First-principles data

crystal	symmetry	method	remark	energy of formation [eV/atom]
Cd2BeZnS2Se2	#6	r2SCAN+D3(BJ)-ATM	doubtful: it includes the strain energy of another functional's geometry	-0.9
SnMo2CGe2	#119	LDA	-	0.5
BaAgIn6	#123	r²SCAN	-	-0.4
Ti3NbZn2	#123	r²SCAN	-	-0.1
TiRu2RhAl2	P4mm	SOGGA	-	-0.8
CaTl2SnSe4	I-42m	BEEF-vdW	-	-0.8
CrAu5	#47	r²SCAN	-	-0.1
ZrNbW4	F-43m	PET-OMAD-S (machine-learned potential)	-	0.0